{"compound": "solid In(C5H10NOS)(Et)2 (C5H10NOS has SMILES CCN(CC)C(=O)[S-])", "system": "molecules joined by long bonds, space group P21/c, 4 formula units per primitive cell", "method": "r²SCAN-D4//rev-vdW-DF2", "remark": "the same calculation in rev-vdW-DF2 missed its lab check on differences between like compounds", "electronic energy change on sublimation (no vibrational terms) [kJ/mol]": 122.4, "enthalpy change on sublimation at 298 K [kJ/mol]": 118.1, "dispersion component (D4) of the static energy of sublimation [kJ/mol]": 64.9}
{"compound": "gaseous SnMe3(OSiH3)", "system": "name: trimethyl(siloxo)tin", "method": "ωB97M-V//ωB97X-D3(BJ)", "remark": "the ion is at best metastable", "Sn-centred 5p character of the orbital holding the additional electron in the structurally relaxed anion [%]": 38, "Sn-centred 5s character of the orbital holding the additional electron in the structurally relaxed anion [%]": 19, "C-centred 2p character of the orbital holding the additional electron in the structurally relaxed anion [%]": 14, "O-centred 2p character of the orbital holding the additional electron in the structurally relaxed anion [%]": 11, "H-centred 1s character of the orbital holding the additional electron in the structurally relaxed anion [%]": 4, "portion of the geometry-optimised anion's extra-electron orbital falling outside the shells occupied in the free atoms [%]": 5}
{"compound": "Al3 Ta1", "space_group": "I4/mmm, no. 139", "system": "Al_i, D0_22 structure", "method": "DFT-r2SCAN", "remark": "not checked against measurements", "activation volume of migration in the basal plane [Å^3]": 3.4, "effective attempt frequency from the Vineyard formula, within the basal plane [THz]": 3.2, "modulus of the saddle-point imaginary phonon frequency for migration perpendicular to the c axis [THz]": 3.8}
{"compound": "gas-phase ion-pair formation e⁻ + C6H5Cl → Ph⁺ + Cl⁻ + e⁻", "system": "parent molecule: chlorobenzene", "method": "PBE0-D3(BJ)//ωB97X-D3(BJ)", "remark": "not checked against measurements", "reaction threshold energy from thermochemistry at 0 K [eV]": 8.87}
{"compound": "the gas-phase reaction Ru(C6H6)(C4H6) → Ru(C4H6) + C6H6", "system": "C4H6: butadiene", "method": "ωB97M-V//PBE0-D3(BJ)", "remark": "not checked against measurements; unsure, as CCSD(T) disagrees", "bond dissociation enthalpy at 298 K [kJ/mol]": 293.9, "reaction free energy at 298 K and 1 bar [kJ/mol]": 242, "reaction free energy at 500 K and 1 bar [kJ/mol]": 206, "reaction free energy at 700 K and 1 bar [kJ/mol]": 171}
{"compound": "wurtzite AlN", "system": "C_N–O_N complex, most favourable atomic arrangement for each defect charge", "method": "DD-r²SCAN", "remark": "not checked against measurements", "algebraically smallest eigenvalue of P_ij, the elastic dipole tensor, in the +1 charge state with E_F at the valence-band edge (positive if the crystal expands) [eV]": 1.3, "intermediate principal double-force moment of the defect (elastic dipole, positive = expansive), charge +1, Fermi level at the top of the valence band [eV]": 3.1, "elastic dipole tensor, max. principal value (q = +1, E_F at VBM, > 0 for expansion) [eV]": 7.1}
{"compound": "gaseous Ru(MeCp)(NH2)⁻", "system": "doublet, anion of: amido(methylcyclopentadienyl)ruthenium", "method": "B2GP-PLYP-D3(BJ)//ωB97X-D3(BJ)", "quartet-state electronic energy with respect to the doublet state [eV]": 0.85}
{"compound": "non-crystalline In-Ga oxide of metal composition In:Ga = 1:1", "system": "O atom (bonded to 2 In and 1 Ga; 2.94 Å from the defect) at interstitial H (charge -1; as H on metal; nearest metals Ga at 1.6 Å, Ga at 2.5 Å, Ga at 2.5 Å, In at 2.9 Å and Ga at 3.2 Å)", "method": "DFT-r2SCAN", "remark": "not checked against measurements; a learned potential made the glass; usually not the lowest form at this charge; without the cell's charged background, about 0.2 eV higher per unit of positive charge; with the core hole its sign may differ", "ΔE_B(O 1s, initial state) with respect to the pristine-film O average [eV]": -0.15, "O 1s binding energy shift without final-state effects, relative to the same atom in the absence of the defect [eV]": 0.11}
{"compound": "bare Cu(110) following sulfur adsorption, 2.8 × 10¹⁴ cm⁻² S added", "system": "reaction 1/2 S2(g) → S(surface), 0.72 nm² surface cell", "method": "RPBE//r²SCAN+rVV10", "remark": "r2SCAN+rVV10 missed its lab check", "mean energy change of the reaction on going from zero to this coverage [eV]": -1.97, "average ΔE of reaction over the coverage range from 1.4 per nm² to the present coverage [eV]": -1.97}
{"compound": "cyclo[C(CH3)CH2CH2CH2CH] adsorbed on Pt(111)", "method": "r²SCAN+rVV10//rev-vdW-DF2", "remark": "the same calculation in rev-vdW-DF2 missed its lab check on binding energies", "harmonic Gibbs free energy of adsorption at 10 Pa and 200 °C [eV]": -0.55, "harmonic Gibbs free energy of adsorption at 10 Pa and 300 °C [eV]": -0.26, "harmonic Gibbs free energy of adsorption at 10 Pa and 400 °C [eV]": 0.03}
{"compound": "the reaction CH2C* → CHC* + H* on Al-terminated γ-TiAl(110)", "method": "rev-vdW-DF2", "remark": "this method missed its lab check", "forward activation barrier from the adsorbed reactant [eV]": 0.55}
{"compound": "Mo", "space_group": "Im-3m, no. 229", "system": "Mn replacing Mo at the peak of the γ-surface path for a 1/2[1-11] displacement on (110)", "method": "DFT-r2SCAN", "magnetic moment of Mn at the site nearest the fault plane [μ_B]": 3.40, "magnetic moment of Mn far from the fault [μ_B]": 3.34}
{"compound": "Si dangling bond (Si₂O back-bonds) near the interface of SiO2 with Si0.75Ge0.25(001) strained to the Si lattice", "system": "0.7 Å into the Si0.75Ge0.25 from interface 2, total charge 0, reaction: Si• + H2O → Si-OH + H", "method": "RPBE + transition-state theory with a kT/h prefactor", "remark": "one path at one site in one model; the released atom ends up bonded, not free; not checked against measurements", "log10 of the reverse-reaction rate per second with zero-point vibrational energy correction, 125 °C": -1.5, "log10 of the reverse-reaction rate per second with zero-point vibrational energy correction, 400 °C": 4.6}
{"compound": "Si_DB–F complex (Si back-bonded to Ge, O and Si) close to the interface of the HfO2/SiO2 bilayer with Si0.5Ge0.5(001) fully strained to Si", "system": "d = 0.4 Å from interface 4 into Si0.5Ge0.5, lower Si0.5Ge0.5(001)/SiO2 interface", "method": "HISS", "remark": "one site in one model; shallow levels aren't counted; a lower structure may be missing", "stable charge state for E_F from E_V to E_C in Si0.5Ge0.5 [e]": 0.00}
{"compound": "α-cristobalite SiO2(101) surface with a single-silanol density of 4.9 nm⁻²", "system": "reaction O-SiMe3* + O → O-SiMe2(CH2)* + OH (hydrogen abstraction by a radical; following O-H* + SiMe3(NMe2) → O-SiMe3* + HNMe2; the grafted Si is bonded to one O of the surface), 1.63 nm² surface cell", "method": "transition-state theory on HSE06-D3(BJ)//r²SCAN+rVV10", "remark": "not checked against measurements", "log10(rate/s⁻¹) per free site from the gas at 1 Torr, 100 °C": 4.3, "log10(rate/s⁻¹) per free site from the gas at 1 Torr, 200 °C": 4.4, "log10(rate/s⁻¹) per free site from the gas at 1 Torr, 300 °C": 4.6, "log10(rate/s⁻¹) per free site from the gas at 1 Torr, 400 °C": 4.6}
{"compound": "the gas-phase ion-pair formation e⁻ + InMe2(O2CH) → InMe2⁺ + O2CH⁻ + e⁻", "method": "ωB97M-V//ωB97X-D3(BJ)", "remark": "not checked against measurements", "reaction threshold energy from thermochemistry at 0 K [eV]": 7.06}